Simulation summary

MACE-MPA-0 (machine-learned potential) run on Ti₂NSb in R3m (remark: without LO-TO splitting) finished: highest Γ-point phonon frequency = 488 1/cm
DFT (LDA) run on SnSi₂Ge₄C in Pm (remark: doubtful: it includes the strain energy of another functional's geometry) finished: alloy formation enthalpy from the Pm parent compounds SnSi₆C and SnGe₆C = 33.64 meV per atom
DFT-HSE06 run on CuCd in Pnma, on the lattice of PdCd finished: calculated band gap = 0.00 eV
HISS+SOC run on ordered Hf₀.₅Ti₀.₅Te₂ in P2/m, at 1.5 GPa finished: D(E) averaged from about 0.2 eV below to about 0.2 eV above EF = 0.167 states/eV per atom
DFT (LDA) run on ordered Zr₀.₂₅Ti₀.₇₅Se₂ in R3̄m finished: volume = 21.7 Å3/atom
HISS run on Pd₃AgCu₂ in P3̄m1, +3.6% shear strain between [11-20] and [0001] finished: D(E) averaged from about 0.2 eV below to about 0.2 eV above EF = 0.266 states/eV per atom, energy relative to the unstrained structure = 2.557 meV per atom, stress in shear = 1.658 GPa
DFT-HSE06 run on ordered In₀.₂₅Al₀.₅Ga₀.₂₅P₀.₅Sb₀.₅ in Pm finished: longitudinal sound velocity vl (polycrystalline) = 5.097 km/s, aggregate shear-wave velocity VS = 2.887 km/s, Debye temperature from elastic constants = 323.4 K
DFT-PBEsol run on Nb3Pd2 in I4/mmm finished: volume = 16.1 Å3/atom
DFT-PBEsol run on Zr₄TiMoN₆ in P3m1 finished: c33 = 435.2 GPa, c44 = 204.2 GPa, Voigt-Reuss-Hill Poisson ratio ν_VRH = 0.285, longitudinal sound velocity vl (polycrystalline) = 7.987 km/s, aggregate shear-wave velocity VS = 4.378 km/s, Debye temperature from elastic constants = 652.8 K
DFT-r2SCAN run on YPd in Cmcm, -2.4% uniaxial strain along [010] finished: D(E) averaged from about 0.2 eV below to about 0.2 eV above EF = 0.632 states/eV per atom, mean Fermi velocity ⟨vF⟩ = 5.025 10⁵ m/s, energy relative to the unstrained structure = 3.632 meV per atom, tension-positive uniaxial stress = -2.259 GPa
DFT-PBEsol run on Cu₂MgGeS₂Te₂ in Fmm2 finished: volume = 22.9 Å3/atom
BLYP run on Zr₂InSn in P4/mmm finished: volume = 23.4 Å3/atom
DFT-PBEsol run on marcasite iron disulfide, -0.75% biaxial strain in the (001) plane finished: calculated band gap = 0.93 eV
PET-OMat-S (machine-learned potential) run on LiCuH in P4/mmm (remark: doubtful: it relaxed to a cell whose proportions differ from the given one's by over 8%) finished: c44 = 51.33 GPa, Voigt-Reuss-Hill Poisson ratio ν_VRH = 0.308, longitudinal sound velocity vl (polycrystalline) = 4.993 km/s, aggregate shear-wave velocity VS = 2.628 km/s, Debye temperature from elastic constants = 417.5 K
DFT-PBEsol run on ordered Mg₀.₈Zn₀.₂S in R3̄m finished: average electron effective mass = 0.35 m₀
DFT-PBEsol run on Nb5W in Cmmm finished: D(E) averaged from about 0.4 eV below to about 0.4 eV above EF = 1.194 states/eV per atom
DFT-r2SCAN run on TiNiCo₄ in F4̄3m, on the lattice of TiIrCo4 (remark: doubtful; without LO-TO splitting) finished: highest Γ-point phonon frequency = 367 1/cm
r²SCAN+SOC run on HfCo₂Ag in P4/mmm, on the lattice of HfCo2Cu finished: D(E) averaged from about 0.2 eV below to about 0.2 eV above EF = 0.358 states/eV per atom, largest atomic spin magnetic moment = 0.708 μB, maximum absolute m_orb over all atomic sites = 0.029 μB
DFT (LDA) run on InSnSb in P3m1 finished: B0 = 47 GPa
OFR2 run on PdPt₂Al₃ in P4/mmm, on the lattice of PdNi2Al3 finished: D(E) averaged from about 0.2 eV below to about 0.2 eV above EF = 0.296 states/eV per atom
DFT-r2SCAN run on CaZn2WAs4 in I-42m finished: D(E) averaged from about 0.2 eV below to about 0.2 eV above EF = 0.076 states/eV per atom
BEEF-vdW run on Mg₆Ga₃Si₂Ge in C2, -2.4% biaxial strain in the (001) plane finished: volume = 19.3 Å3/atom
DFT-r2SCAN run on OsSbS in P21/c, on the lattice of FeSbS finished: ⟨dNN⟩ = 2.330 Å, Os-site bond length averaged over the 3 nearest neighbours = 2.277 Å
MACE-MPA-0 (machine-learned potential) run on Ba₂AuAlO₄ in P4/mmm finished: minimum optical phonon frequency ω_min at the Γ point (imaginary modes negative) = -75.05 1/cm